Calculated properties

| formula | space group | system | theory | remark | result |
|---|---|---|---|---|---|
| YCu2Si2 | I4/mmm, tetragonal | r2SCAN structure | LAK + Boltzmann transport with a constant relaxation time | the same calculation in r2SCAN missed its lab check on Hall coefficients for a constant mean free path | ordinary low-field Hall coefficient RH for B ∥ a at 295 K (negative for electrons) 1.68 ×10⁻¹⁰ m³/C; low-field ordinary RH (295 K, H ∥ c) 0.677 ×10⁻¹⁰ m³/C; ordinary RH at 295 K (low-field limit, directional average, negative if electron-like) 1.35 ×10⁻¹⁰ m³/C |
| YNiGa4 | Cmcm, orthorhombic | r2SCAN structure, axes a < c < b | LAK + Boltzmann transport with a constant mean free path | the same calculation in r2SCAN missed its lab check | ordinary low-field Hall coefficient RH for B ∥ a at 295 K (negative for electrons) 1.07 ×10⁻¹⁰ m³/C; ordinary low-field Hall coefficient RH for B ∥ b at 295 K (negative for electrons) 2.61 ×10⁻¹⁰ m³/C; low-field ordinary RH (295 K, H ∥ c) 3.62 ×10⁻¹⁰ m³/C; ordinary RH at 295 K (low-field limit, directional average, negative if electron-like) 2.43 ×10⁻¹⁰ m³/C |
| Ba2N | R-3m | - | PBEsol + Boltzmann transport with electron-phonon scattering | the same calculation in r2SCAN missed its lab check on Hall coefficients for a constant mean free path; without dispersion, so weakly bound layers or chains may lie too far apart; so anisotropic that a polycrystal's value can lie far from the mean | ordinary low-field Hall coefficient RH for B ∥ a at 295 K (negative for electrons) -9.11 ×10⁻¹⁰ m³/C; low-field ordinary RH (295 K, H ∥ c) -7.60 ×10⁻¹⁰ m³/C; ordinary RH at 295 K (low-field limit, directional average, negative if electron-like) -8.61 ×10⁻¹⁰ m³/C; 295 K Hall mobility calculated from directional means (phonon scattering only) 7.7 cm2/V·s |
| Nb5N6 | P63/mcm, hexagonal | r2SCAN structure | r2SCAN + Boltzmann transport with a constant relaxation time | this method missed its lab check on Hall coefficients for a constant mean free path; a component's sign depends on the scattering that is assumed | ordinary low-field Hall coefficient RH for B ∥ a at 295 K (negative for electrons) -7.32 ×10⁻¹⁰ m³/C; low-field ordinary RH (295 K, H ∥ c) -1.82 ×10⁻¹⁰ m³/C; ordinary RH at 295 K (low-field limit, directional average, negative if electron-like) -5.49 ×10⁻¹⁰ m³/C |